First-principles data

| crystal | symmetry | case | theory | remark | result | experimental value |
|---|---|---|---|---|---|---|
| SmNi2Si2 | I4/mmm | (103) surface | GGA-PBE | - | H adsorption energy (PBE) -0.42 eV; N adsorption energy (PBE) -0.81 eV; difference in adsorption energies Ead(H) − Ead(N) calculated with the PBE functional 0.39 eV | - |
| LuY2Pt | Pnma | - | r²SCAN | - | theoretical energy gap 0.00 eV | - |
| (F + P)/Si(111) at coverages θ_F = 2/3 and θ_P = 1/3 | - | - | VASP (PBE) | - | reaction energy for surface grafting -0.604 eV per site; ionization energy I 6.23 eV; electron affinity 5.65 eV | - |
| SrAl2O(BO3)2 | R-3c | - | r²SCAN | - | theoretical smallest direct gap 5.31 eV | - |
| ilmenite NaBiO3 | - | gap: HSE06, wavelength: 589, thickness: 500 | r2SCAN with independent particles and HSE06's gap, where absorption reaches 1 per μm | by direct transitions alone, 0.22 eV above the indirect gap | photon energy at α = 1 × 10⁴ cm⁻¹ 2.86 eV | - |
| Ba2CaLaSi2 | P-4m2 | - | GGA-PBE | - | average volume per atom 34.6 Å³/atom | - |
| AgBiTe2 | R-3m | - | r2SCAN+rVV10 | - | formation energy of the most stable exchange antisite pair 0.48 eV | - |
| D023-ZrGa3(114) | - | - | r²SCAN | - | WF 4.17 eV | - |
| K4FeCrO8 | P21/m | - | r²SCAN | - | enthalpy of formation -1.86 eV atom⁻¹ | - |
| U2N2Te | P-3m1 | - | r²SCAN | - | magnetic moment 0.00 μ_B/atom | - |
| Ag2PbO2 | C2/c | - | HSE | - | theoretical energy gap 2.25 eV | - |
| PrOS | Cmce | - | HSE | 4f levels left out | theoretical smallest direct gap 3.04 eV | - |
| rock-salt YP | - | - | r2SCAN+rVV10 | - | D_calc 4.38 g cm⁻³; energy of cohesion 5.83 eV atom⁻¹; DOS at the Fermi level 0.08 per eV per atom | density = 4.32 g/cm³ (X-ray), cohesive energy = 1051 kJ/mol, or 5.446 eV per atom (heats of formation) |
| B2 LiMg | Pm-3m | face: (1 0 0) | r2SCAN+rVV10 | - | Wulff-averaged surface energy 0.79 J/m²; dominant facet family's share of the equilibrium crystal shape (ECS) area 45 %; flatness of the Wulff polyhedron 1; elongation of the Wulff polyhedron 1; sphericity of the Wulff shape 0.97; 5 nm particle formation energy 0.071 eV atom⁻¹ | - |
| 1% compressively strained, H/H-terminated Si1Ge1 slab carrying 1.5×10¹³ holes/cm² | - | - | VASP (PBE, rigid bands) | - | ΔEg (Stark) -68 meV; gate bias voltage -0.944 V; SiO₂-equivalent thickness of the total gate capacitance 1.71 nm | - |
| MgSnI4 | C2/m | - | vdW-DF-cx | - | magnetic moment 0.00 μ_B/atom | - |
| BaMg2Sb2(01-11) | P-3m1 | - | r2SCAN+rVV10 | - | IP 3.93 eV | - |
| Sc2Ni2Pb | Cmmm | (010) surface, no spin | r²SCAN | - | surface energy γ 1.18 J/m² | - |
| Ba5Pt3Sb | P3m1 | - | r2SCAN+rVV10 | - | theoretical energy gap 0.00 eV | - |
| CaAuAs | P63/mmc | - | GGA-PBE | - | magnetic moment 0.00 μ_B/atom | - |
| Ti2IrAu2(001) | I4/mmm | - | r2SCAN+rVV10 | - | WF 4.26 eV | - |
| NaTlF4 | I41/amd | - | r²SCAN | - | magnetic moment 0.00 μ_B/atom | - |
| ZnBeTe2 | Pmc21 | - | HSE | - | theoretical energy gap 2.44 eV | - |
| Ge(111) with mixed Br/N/OH termination (1/3 ML each) under +2.5% strain | - | - | Our DFT code (LDA) | - | reaction energy for surface grafting 0.956 eV per site; ionization energy I 5.63 eV; electron affinity 5.63 eV | - |
| clinopyroxene CaZnGe2O6 | C2/c | - | r²SCAN | - | D_calc 4.82 g cm⁻³; energy relative to competing phases 10 meV atom⁻¹; energy of cohesion 4.99 eV atom⁻¹ | - |
| vacancy on a fourfold site next to Zr and Al in HfO2 at a relative chemical potential Δμ(O) of −2 eV | - | - | VASP (PBEsol, Makov-Payne) | - | thermal trap depth (1st electron) 1.08 eV; E_rel (first electron) 1.15 eV; effective correlation energy U 0.240 eV | - |
| F-terminated Si-face 3C-SiC(111) under −0.5% strain | - | - | GGA-PBEsol | - | reaction energy for surface grafting -1.12 eV per site | - |
| ScCu2TlP2(0001) | P-3m1 | same orientation, cut at a different position | r²SCAN | - | surface energy γ 0.32 J/m² | - |
| Pd8P(411) | I4/mmm | - | r²SCAN | perhaps lowered by a distortion | surface energy γ 1.17 J/m² | - |
| NaLa8H8S6 | R3m | - | r²SCAN | - | enthalpy of formation -1.56 eV atom⁻¹ | - |
| Zn3S2F2 | P42/nmc | - | r2SCAN+rVV10 | - | D_calc 4.52 g cm⁻³; energy relative to competing phases 53 meV atom⁻¹; energy of cohesion 3.48 eV atom⁻¹ | - |
| ilmenite-type MgTiO3 | - | - | r²SCAN | - | enthalpy of formation -3.26 eV atom⁻¹ | formation enthalpy = -1572.6 kJ/mol, or -3.2598 eV/atom (geikielite, 298.15 K) |